1. Rh$_{3}$Pt$_{5}$ (I$\bar{4}$m2): r²SCAN log moment slope with log volume 11.1, hydrostatic bulk modulus 240 GPa
2. CuIn2S4 (I-4): r²SCAN log moment slope with log volume 6.83, hydrostatic bulk modulus 35.3 GPa
3. Ti$_{3}$VTe$_{6}$ (R$\bar{3}$): r2SCAN+rVV10 log moment slope with log volume 1.66, hydrostatic bulk modulus 45.6 GPa
4. BaCoIrGe$_{2}$ (I$\bar{4}$m2): r²SCAN log moment slope with log volume 14.8, hydrostatic bulk modulus 63.7 GPa
5. ordered Sr$_{0.25}$Ca$_{0.75}$Rh$_{2}$ (R3m): r²SCAN log moment slope with log volume 4.12, hydrostatic bulk modulus 130 GPa
6. CrNi$_{3}$As$_{4}$ (P2/m): r²SCAN log moment slope with log volume 1.39, hydrostatic bulk modulus 129 GPa
7. Nb6CoRu (Pm-3): r²SCAN log moment slope with log volume 1.96, hydrostatic bulk modulus 202 GPa
8. ZrCr$_{6}$P$_{4}$ (P$\bar{6}$m2): r²SCAN log moment slope with log volume 2.21, hydrostatic bulk modulus 131 GPa
9. Sc4Ge2O (I4/mmm): r²SCAN log moment slope with log volume 0.49, hydrostatic bulk modulus 102 GPa
10. MnNi$_{12}$Sn$_{3}$ (P4/mmm): r²SCAN log moment slope with log volume 0.96, hydrostatic bulk modulus 184 GPa
11. Ca$_{3}$MgIr$_{3}$ (Cmcm): r²SCAN log moment slope with log volume 1.16, hydrostatic bulk modulus 73.9 GPa
12. HfMnRuRh (F$\bar{4}$3m): r²SCAN log moment slope with log volume 0.52, hydrostatic bulk modulus 190 GPa
13. SrMnC (P4/nmm): r2SCAN+rVV10 log moment slope with log volume 0.40, hydrostatic bulk modulus 65.6 GPa
14. SrFeRuAs2 (I-4m2): r²SCAN log moment slope with log volume 0.48, hydrostatic bulk modulus 77.4 GPa
15. BiMnVO$_{5}$ (P$\bar{1}$): r2SCAN+U log moment slope with log volume 0.00, hydrostatic bulk modulus 55.7 GPa
16. AgCo(SO$_{4}$)$_{2}$ (C2/m): r2SCAN+U log moment slope with log volume -0.07, hydrostatic bulk modulus 57.8 GPa